{"formula": "Ge2 Mg3", "sg": "P4_32_12", "xc": "r2SCAN+SOC", "DOS within ~0.4 eV of EF [states/eV per atom]": 0.265}
{"formula": "Sc2ZrAl5", "sg": "I4/mmm", "case": "(100) surface, 10.2 Å film", "xc": "HSE06", "remark": "doubtful: it includes the strain energy of another functional's geometry", "specific surface energy [J m-2]": 1.4}
{"formula": "Ge1 V6 W1", "sg": "Pm-3", "xc": "r2SCAN+rVV10", "DOS within ~0.4 eV of EF [states/eV per atom]": 0.847}
{"formula": "Cu2CdGeTe4", "sg": "I-42m", "case": "Ni substituting for Cu, 1 in 8", "xc": "N12-SX", "remark": "doubtful: the run may have ended in a false, metastable or unconverged electronic or spin state", "calculated E_LUMO − E_HOMO [eV]": 0.000, "largest on-site spin moment [μB]": 0.698}
{"formula": "In1 S2 Sb3 Te4", "sg": "P1", "case": "free-standing 2D crystal, 1-layer", "xc": "HISS", "electron effective mass [m₀]": 0.48}
{"formula": "C4 Ge2 Hf7 Ti1 Zn2", "sg": "Cm", "case": "short dopant–dopant distance", "xc": "PBEsol", "DOS within ~0.4 eV of EF [states/eV per atom]": 0.443, "pair interaction energy E_int (negative values indicate attraction) [eV]": 0.010}
{"formula": "Ga3S4", "sg": "I41/amd", "case": "neutral H interstitial, 28-atom cell", "xc": "PBEsol", "DOS within ~0.4 eV of EF [states/eV per atom]": 0.223}
{"formula": "Hf1 Se2 Te2 Ti1", "sg": "P3m1", "case": "iodine substitutional on tellurium (site 2 of 4), 1 of 12 replaced", "xc": "r2SCAN+D3(BJ)", "cell parameter a [Å]": 3.765, "lattice constant c [Å]": 25.80, "avg. dopant–NN distance (3 neighbors) [Å]": 2.929, "relative variation of the volume per atom [%]": 0.709}
{"formula": "MgHfO3", "sg": "R-3", "case": "neutral Hf vacancy, 40-atom cell", "xc": "r2SCAN", "M_tot per cell [μB]": 4, "largest on-site spin moment [μB]": 0.721}
{"formula": "As2 Ir1 La1", "case": "(11-20) slab, slab thickness of about 10 Å, surface indexed in the ordered cell", "xc": "r2SCAN", "vacuum work function [eV]": 3.8}
{"formula": "α-NiMoO4", "sg": "C2/m", "xc": "BLYP", "remark": "doubtful: it includes the strain energy of another functional's geometry", "E_form [eV per atom]": -1.7, "measured": "formation enthalpy -251.3 kcal/mol (298 K)"}
{"formula": "CoNi2Cu3Al6", "sg": "Cmmm", "case": "neutral Al vacancy (14-fold site), 24-atom cell", "xc": "PBEsol+DMFT", "largest paramagnetic-state d-shell local moment at long times [μB]": 0.266, "largest instantaneous d-electron local moment [μB]": 1.350}